According to HSEsol, the (010) surface of Ga4N3As (Cm) (8.4 Å film) has a theoretical direct gap Eg,dir of 1.451 eV.

At the PET-OMat-S (machine-learned potential) level, a S dopant on a Br site (SBr) (next to 1 Ca and 2 Pb) in a sheet of Br6 Ca2 Pb1 (1/18 substitution) shows a substitution energy of 1.94 eV.

At the DFT-PBEsol level, a neutral Al vacancy in a sheet of CoAlCl6 (32-atom cell) shows a total spin magnetic moment of the cell of 3 μ_B and a maximum atom-resolved spin moment of 0.516 μ_B.

At the DFT-r2SCAN level, Ca1 Rh1 Sb2 (R3m) shows a volume of 24.7 Å³ per atom.

At the PBEsol+DMFT level, a neutral missing Fe atom (VFe) in Fe1 La2 Mg1 O6 (R-3) (40 atoms per supercell) shows a max. long-lived d moment (PM state) of 2.872 μ_B and a maximum short-time (τ = 0) d-shell moment of 3.137 μ_B.

At the MS0 level, a Hf dopant on an In site (HfIn) (6-fold site) in In3 Se4 (R-3m) (1/12 substitution) shows an electronic DOS in a window of about ±0.4 eV centered on the Fermi energy of 0.321 states/eV per atom.

According to DFT (LDA), a S dopant on a P site (SP) in As1 P2 Ta3 (P-6m2) (1/8 substitution) has an electronic DOS in a window of about ±0.4 eV centered on the Fermi energy of 0.199 states/eV per atom.

At the PET-OMAD-S (machine-learned potential) level, the (100) surface of SrZn2Al2 (I4/mmm) (8.4 Å film) shows an E_surf of 0.96 J/m^2.